First-principles data

Compound & System & Method & Remark & E$_{ad}$ (negative = bound) [eV] \\
\hline
BH$_3$ adsorbed on a (110) molybdenum surface already carrying 2.3 acetylacetonate groups per square nanometer & 1.75 nm² cell, acac: acetylacetonate & RPBE//rev-vdW-DF2 & the same calculation in rev-vdW-DF2 missed its lab check on clean surfaces; the layer has a lower arrangement that the search missed & -2.20 \\
N$_2$H$_4$ adsorbate on the Ru(10$\bar{1}$5) slab with a pre-existing adlayer of 1.8 Cp rings/nm² & 1.69 nm² cell & rev-vdW-DF2 & this method missed its lab check on clean surfaces & -1.73 \\